Simulation summary

crystal & symmetry & system & method & result & experiment \\
\hline
KH2PO3Se & Cm & +1.2% shear strain between [100] and [010] & mBJ & computed E_g^dir 5.965 eV & - \\
C4Cl3CoO4Ge & R3 & at 0.5 GPa & DD-RSH-CAM & computed E_g^dir 7.136 eV & - \\
Pt5S5O3 & Cm & - & HSEsol & computed E_g^dir 1.132 eV & - \\
orthorhombic Ag2Cs4PAs & Amm2 & +1.6% (100) biaxial strain, out-of-plane dimension fixed & revPBE0 & computed E_g^dir 2.409 eV & - \\
Si & P43212 & - & HSE06 hybrid DFT & computed E_g^dir 2.023 eV & Si (Fd-3m): smallest direct gap = 3.43 eV (0 K, at zone centre) \\
rhombohedral GaAlLa2O6 & R-3 & - & HSE12s & computed E_g^dir 6.126 eV; median optical transition energy 10.81 eV & - \\
C7H4I2Se & P21/m & - & rVV10 & computed E_g^dir 0.655 eV & - \\
monoclinic Al2Ca4Ge2AsP & Pm & with the lattice vectors of Sr4Al2Ge2AsP & HSE06 hybrid DFT & computed E_g^dir 1.049 eV; median optical transition energy 2.841 eV & - \\
monoclinic Ga4Al3InAs6Bi2 & Cm & - & r2SCAN meta-GGA & computed E_g^dir 0.199 eV & - \\
MgZn4SSe4 & R3m & +1.5% biaxial strain in the (10-10) plane & evGW0@PBEsol & computed E_g^dir 2.565 eV & - \\
triclinic P4SeO7 & P-1 & pressurized to 6 GPa & r²SCAN+D3(BJ) & computed E_g^dir 3.418 eV & - \\
trigonal PtSnSSe3 & P3m1 & - & r²SCAN+D3(BJ) & computed E_g^dir 1.294 eV & - \\